First-principles data

Ag₄Al₇ (P1), magnesium on the silver site (site 2 of 4), 1 of 12 replaced; HISS; density of states within about 0.4 eV of the Fermi level 0.251 states/eV per atom
(001)-oriented Ta₂Mn surface (I4/mmm), slab thickness = 14.5 Å; HSE03; density of states within about 0.2 eV of the Fermi level 0.545 states/eV per atom
AgCoCl₃, neutral chlorine vacancy defect (site 1 of 3) in a sheet, 20-atom host supercell; r2SCAN+rVV10 (remark: not the ground state; doubtful); ionization potential 6.2 eV
BaSrSnO4 (Cmcm), La substituting for Sr, 1 in 6; hybrid DFT (HSE06) (remark: doubtful: it includes the strain energy of another functional's geometry); substitution energy 0.4 eV
(100)-oriented YRh₂GaSi surface (P4/nmm), slab thickness = 4.1 Å; HISS; density of states within about 0.2 eV of the Fermi level 0.304 states/eV per atom
SrCaCo₄B₄ (F222); DFT (LDA) (remark: doubtful: it includes the strain energy of another functional's geometry); formation energy -0.4 eV per atom
Na₂US₃ (C2/m); DFT (r2SCAN); net magnetic moment 0.3 μB per atom
SnGeSeTe (Pm), neutral germanium vacancy defect, 32-atom supercell, referenced to the pure elements; DFT (LDA) (remark: doubtful: it includes the strain energy of another functional's geometry); formation energy 0.8 eV
(110)-oriented CaZn₂Al₂ surface (P4/nmm), slab thickness = 4.1 Å; OFR2 (remark: doubtful: it includes the strain energy of another functional's geometry); surface energy 1.0 J/m²
Ti₂Nb₂CN₃ (C2/m); DFT (r2SCAN); lattice constant a 10.18 Å; lattice constant b 3.070 Å; lattice constant c 5.367 Å; density 6.746 g/cm³; mean distance to the nearest neighbour 2.126 Å; β of the conventional cell 99.91 °
(010)-oriented NbCoB₂ surface (Pnma), slab thickness = 4.7 Å; DFT-PBEsol; surface energy 3.6 J/m²
Zr2Sn2FeCo (P4212); PBEsol+DMFT; largest lasting moment of a d shell in the paramagnet 0.878 μB; largest instantaneous moment of a d shell 1.922 μB; mass enhancement of the quasiparticles 1.761